First-principles data

- ZnIr$_{3}$Mn$_{2}$ in P4/mmm, No. 123: MACE-MPA-0 (machine-learned potential) (remark: not the ground state) polycrystalline shear modulus in the Voigt-Reuss-Hill approximation 86.99 GPa, Hill-averaged Young's modulus 226.7 GPa, elastic tensor component C$_{11}$ 331.8 GPa, elastic tensor component C$_{12}$ 36.22 GPa, elastic tensor component C$_{13}$ 193.3 GPa, elastic tensor component C$_{33}$ 293.4 GPa
- VSi$_{2}$C$_{3}$ in Cm, No. 8: SevenNet-l3i5 (machine-learned potential) polycrystalline shear modulus in the Voigt-Reuss-Hill approximation 81.16 GPa, Hill-averaged Young's modulus 215.8 GPa, energy per atom referenced to the Cmc21-ordered phase with 44% unlike pairs -8.123 meV/atom, Voigt-Reuss-Hill Poisson ratio ν$_{VRH}$ 0.329, polycrystalline P-wave velocity 9.324 km/s, aggregate shear-wave velocity V$_{S}$ 4.704 km/s